compound, space group, system, functional, result
cubic Pb2SnTiO6, Fm-3m, under an applied pressure of 1.5 GPa, HSE06, calculated smallest direct gap 4.251 eV
monoclinic ordered Hf0.25Zr0.75N, C2/m, +0.8% uniaxial deformation along [010], LDA (VWN), density of states within about 0.2 eV of the Fermi level 0.316 states/eV per atom